First-principles data

1. Fe5Rh in C2/m: MACE-MPA-0 (machine-learned potential) lowest optical-branch frequency at the BZ center (negative for an imaginary mode) 138.9 cm-1
2. Y7Pt3 in P63mc, neutral interstitial H atom, 40-atom host supercell, Pt-rich regime: r²SCAN (remark: doubtful: the cells may differ in a second way, such as a distortion that only some of them made, so their differences needn't come from the stated change) ΔEf -1.24 eV
3. YSc2ZrSb2 in I4mm, Zr-site Nb, 1/5 substitution: r²SCAN D(E) averaged from about 0.4 eV below to about 0.4 eV above EF 0.924 states/eV per atom
4. Ga2Al3N5 in I4/mmm: GGA-PBEsol volume 8.7 A^3/atom
5. FePt2 in I4/mmm, (001) surface, 5.7 Å film: GGA-PBEsol ⟨dNN⟩ 2.598 Å, slab thickness d between the centres of the outermost atoms 3.492 Å, shortest interatomic contact 2.598 Å
6. FeCr2S4 (010) surface in C2/m, 4.7 Å thick film: GGA-PBEsol workfunction 5.18 eV
7. NiCu8 in I4/mmm: AM05 (remark: doubtful: it includes the strain energy of another functional's geometry) E_form 0.01 eV per atom
8. Sr2AgCu3P4 in P-4m2, neutral missing P atom (site 2 of 3), 30 atoms per supercell: r²SCAN D(E) averaged from about 0.4 eV below to about 0.4 eV above EF 0.334 states/eV per atom
9. Ga3NPAs in Cm, As-site S (site 1 of 2), 1/6 substitution: DFT-LDA (remark: doubtful: it includes the strain energy of another functional's geometry) substitution energy E_sub -0.60 eV
10. LiCaAs (001) surface in Pnma, 11.8 Å thick film: MS0 calculated bandgap energy 1.09 eV
11. TaNb2C3 (100) surface in P4/nmm, 6.3 Å thick film: HSE workfunction 4.09 eV
12. Hf3ZrIn3 in P63/m: r²SCAN D(E) averaged from about 0.4 eV below to about 0.4 eV above EF 0.637 states/eV per atom
13. In5P2AsSb2 (100) surface in Imm2, 6.5 Å thick film: HISS calculated bandgap energy 1.13 eV
14. Sr2CaWN4 in Pmn21, neutral antisite Sr on the Ca sublattice, 32-atom supercell, elemental reference states: r2SCAN+rVV10 (remark: doubtful: it includes the strain energy of another functional's geometry) ΔEf 0.24 eV
15. ZnGa3Al12 in P4/mmm, neutral missing Ga atom (site 2 of 2), 32 atoms per supercell: DFT-LDA D(E) averaged from about 0.4 eV below to about 0.4 eV above EF 0.401 states/eV per atom
16. CsKSe5 in Cm: B3LYP calculated widest gap in the density of states around EF 1.907 eV, calculated HOMO-LUMO gap 1.907 eV
17. Ti4Nb3VN8 in Cm, Ti-site Mo (site 3 of 4), 1/12 substitution: MS0 (remark: doubtful: it includes the strain energy of another functional's geometry) substitution energy E_sub 3.37 eV
18. TiNbS4 in P2/m: rev-vdW-DF2 calculated bandgap energy 0.00 eV
19. Mn3WO6 in R3, neutral missing Mn atom (site 2 of 3), 40 atoms per supercell: AM05 total spin magnetic moment of the cell 17 μB, largest local spin magnetic moment μ_spin 4.454 μB
20. KBaSb in P31m: DD-r2SCANH calculated widest gap in the density of states around EF 1.604 eV, calculated HOMO-LUMO gap 1.604 eV
21. RbVN2 in Fd-3m: AM05 GH 37.99 GPa, aggregate Young's modulus Y (VRH) 102.1 GPa, C11 139.9 GPa, C12 92.83 GPa
22. SrNbO3 in R-3c, neutral Sr vacancy, 40-atom cell: PBEsol+DMFT largest long-lived d-shell local moment in the paramagnetic state 0.130 μB, largest instantaneous d-shell moment m_inst 1.457 μB
23. Hf7TiMo2Ir6 in C2: r²SCAN volume 17.1 A^3/atom
24. Sc4Zr2Al2SiC in I4/mmm: GAM calculated bandgap energy 0.00 eV
25. Zn4Hg4SeSTe6 in Cm: r²SCAN formation energy referenced to the R3m phases of Zn2Hg2STe3 and Zn2Hg2SeTe3 -0.246 meV per atom
26. Ba2In2O5 in Ima2, In-site Ga (6-fold site), 1/8 substitution: BLYP (remark: doubtful: it includes the strain energy of another functional's geometry) substitution energy E_sub -0.14 eV
27. La2AgCu in P4/mmm, (110) surface, 5.2 Å film: HISS (remark: doubtful: it includes the strain energy of another functional's geometry) E_surf 0.83 J/m^2
28. CsIF (101) surface in I4/mmm, 8.5 Å thick film: r²SCAN ⟨dNN⟩ 2.650 Å, slab thickness d between the centres of the outermost atoms 6.603 Å, shortest interatomic contact 2.297 Å
29. TlCdF2Cl in P4mm: DFT-LDA C13 42.10 GPa, C33 41.49 GPa, C44 3.88 GPa, Voigt-Reuss-Hill Poisson ratio ν_VRH 0.400
30. Ru3Ga2Al (010) surface in Cmmm, 12.7 Å thick film: GGA-PBEsol workfunction 4.78 eV
31. Sc2InGaO6 in R3, neutral missing Sc atom (site 2 of 2), 40 atoms per supercell: r²SCAN total spin magnetic moment of the cell 3 μB, largest local spin magnetic moment μ_spin 0.635 μB
32. Ag3PO3 in R3c: r²SCAN E_form -0.98 eV per atom